Within r2SCAN+rVV10, the reaction O-H* + O-Ni(acac)* → (O)2Ni* + Hacac (later ligand exchange; following O-H* + Ni(acac)2 → O-Ni(acac)* + Hacac; the grafted Ni is bonded to one O, one OH and one Si of the surface) on amorphous SiO2 surface with an OH density of 4.1 nm⁻² (1.45 nm² simulation cell) (remark: this method missed its lab check on barriers; a second program differs on some of this step's energies; a spin crossing wasn't calculated; a structure isn't fully relaxed; one patch of a glass that a learned potential made) is found to have a forward reaction barrier, E_a,fwd of 0.84 eV and a reverse barrier from the adsorbed products of 0.05 eV.

Within r2SCAN-D4//ωB97X-D3(BJ), the gas-phase dissociative electron attachment e⁻ + Ti(SiMe3)(OMe)3 → Ti(SiMe3)(OMe)2⁻ + OCH3 (remark: not checked against measurements) is found to have a thermodynamic threshold energy at 0 K of 3.84 eV.

Within r2SCAN+rVV10 on rev-vdW-DF2 geometries, an ordered monolayer of the phosphonic acid C11H25O3P (R-PO(OH)2 → RPO3H* + ½ H2, R = undecyl) on clean Mo(110) single-crystal surface (packing density 3.58 molecules/nm², 1 per supercell) (remark: this kind of calculation missed its lab check; such changes were mostly too negative) is found to have a ΔΦ of -1.74 eV.

Within RPBE//r2SCAN+rVV10, the reaction O-H* + O-Hf(OtBu)3* → (O)2Hf(OtBu)2* + tBuOH (later ligand exchange; following O-H* + Hf(OtBu)4 → O-Hf(OtBu)3* + tBuOH; the grafted Hf is bonded to two O of the surface) on hydroxylated monoclinic HfO2(-111) with 2.3×10¹⁴ cm⁻² terminal and 2.3×10¹⁴ cm⁻² bridging OH groups (1.31 nm² simulation cell) (remark: r2SCAN+rVV10 missed its lab check on barriers; a higher saddle may lie on the way; a lower path may exist; may be largely strain; the saddle may be that of another motion) is found to have a forward reaction barrier, E_a,fwd of 1.21 eV and a reverse barrier from the adsorbed products of 0.09 eV.

the second transition state in the aqueous cleavage of the Si-O bond of Si(OH)F2-OSiH3 (a cluster model of SiO2) by HF (6 further explicit waters, etchant at 1 mol/L, associative path; at this point: H transfer) was studied in B3LYP-D4/C-PCM, where its d(Si–O) for the bond to the leaving group equals 1.845 Å and its abs(ν_imag) equals 218 cm^-1.

Within r2SCAN, the Nb_Zr–Y_Zr pair in monoclinic ZrO2 (charge 0, atom: Y with 7 O at 2.16 to 2.33 Å, part of the defect) is found to have a ground-state partial charge on yttrium from Bader analysis of 2.23 e.

Within HISS, a near-interface V_O plus H for Al2O3 on As-terminated In0.5Ga0.5As(001) (in amorphous Al2O3, 1.0 Å from interface 1, where the upper (001) face of In0.5Ga0.5As, terminated by As, meets Al2O3) (remark: one site in one model; includes a wider rearrangement of the stack; not checked against measurements) is found to have a binding energy of H relative to a free H atom (positive if bound), charge state 0 before and after binding of 0.71 eV, a binding energy relative to an isolated H atom (positive if bound) with the Fermi level at the valence band maximum of In0.5Ga0.5As of 1.78 eV, a binding energy with respect to free atomic hydrogen for a mid-gap Fermi level in In0.5Ga0.5As (positive means favourable) of 1.36 eV and an E_b vs. free H atom (E_F = E_c of In0.5Ga0.5As, > 0 if bound) of 1.36 eV.

Within DD-r2SCAN, the W_In–V_Zn pair in InGaZnO4 (P2/m) (ordered cation arrangement, at the In site with 6 O nearest neighbours, mean distance 2.19 Å, net magnetization 0 μB in charge state +1 and 1 μB in charge state 0) is found to have a total mass-weighted distortion ΔQ (+1/0) of 2.43 amu^½ Å and a maximum displacement of any atom between the q = +1 and q = 0 geometries of 0.23 Å.